First-principles data

crystal & case & theory & remark & max. bond angle F-V-N [degrees] \\
\hline
gaseous V(NtBu)F3⁺ & doublet, cation of: (tert-butylimido)trifluorovanadium & ωB97X-D3(BJ) & the ion is at best metastable & 105 \\